First-principles data

1. tetragonal Sc₅ZrAg₄ (P4/mmm): r²SCAN absorption of a small sphere in water (400 to 700 nm) 25 μm²/μm³, absorption of a small sphere in water (700 to 1350 nm) 7.9 μm²/μm³
2. tetragonal Sc₂ZrSn (P4/mmm): r²SCAN absorption of a small sphere in water (400 to 700 nm) 19 μm²/μm³, absorption of a small sphere in water (700 to 1350 nm) 7.3 μm²/μm³